We ran RPBE at r2SCAN's lattice on the C(O)-La(Zr) complex in m-ZrO₂ (charge state -1, 4-fold coordinated O site, C1 symmetry) and found that its carbon–oxygen bond distance in the defect center is 1.538 Å. We ran ωB97X-D3(BJ) on the post-reaction complex for the gas-phase ligand metathesis RhCl₃ + BBr₃ → RhBrCl₂ + BBr₂Cl (S = 0) and found that its d(B–Cl) for the bond formed by the reaction is 1.75 Å and its Mayer bond order of the B–Cl bond formed in the reaction is 1.31. When a Ga atom (neighbours O at 1.75, 1.76 and 1.79 Å; nearest metal Ga at 2.95 Å; 2.86 Å from the defect) at an O vacancy (charge +2; the missing O was bonded to 2 Ga and 1 Zn; nearest metals Zn at 2.0 Å, Ga at 2.2 Å, Ga at 2.9 Å, Zn at 3.3 Å and Ga at 3.5 Å) in amorphous Ga-Zn oxide (Ga:Zn = 1:1) is calculated with r2SCAN meta-GGA (remark: not checked against measurements; a learned potential made the glass; without the cell's charged background, about 0.2 eV higher per unit of positive charge; with the core hole its sign may differ), the ΔEB(Ga 1s, initial state) with respect to the pristine-film Ga average is 1.08 eV and the initial-state contribution to the Ga 1s binding energy shift, referenced to the same atom with no defect present is 1.25 eV. When Pd in place of one Ni atom 4.0 Å below the ferromagnetic Ni(111) surface is calculated with rev-vdW-DF2 (remark: this method missed its lab check on pure metals), the Pd-on-Ni substitutional formation energy E_form with chemical potentials from the elemental solids (Ni ferromagnetic) is 0.27 eV. When polar orthorhombic (Pca21) Hf0.5Zr0.5O2 ((101) film at +3% biaxial strain, one quasi-random Hf16Zr16O64 cell, uniform polarization reversal with oxygen crossing the cation planes, through Pbcm) is calculated with HSE06 on r2SCAN+rVV10 geometries (remark: not checked against measurements), the polarization switching barrier is 226.1 meV per formula unit. We ran rev-vdW-DF2 on SiHCl3 adsorbed on Si-terminated tetragonal MoSi2(112) precovered with 1.8 C6H6 per nm² (1.65 nm² cell) (remark: this method missed its lab check on clean surfaces) and found that its chemisorption or physisorption energy (negative if bound) is -0.61 eV. We ran HSE06 hybrid DFT on Mn(Sr) in cubic SrTiO₃ (No. 221) (remark: less sure for a partly filled d or f shell; the carriers may be the host's own; a charge may not be stable; the host's gap is unsure; this method missed its lab check) and found that its (+3/+2) charge transition level above the VBM is 0.38 eV and its (+3/+2) charge transition level below the CBM is 2.95 eV. When Cr_1 on clean TiC(100) is calculated with transition-state theory on rev-vdW-DF2 with r2SCAN+rVV10's prefactor (remark: the same calculation in r2SCAN+rVV10 missed its lab check on barriers), the rate constant k_hop(25 °C) per path, easiest direction is 2.5e+09 s⁻¹, the rate constant k_hop(100 °C) per path, easiest direction is 7.6e+09 s⁻¹ and the rate constant k_hop(250 °C) per path, easiest direction is 2.7e+10 s⁻¹.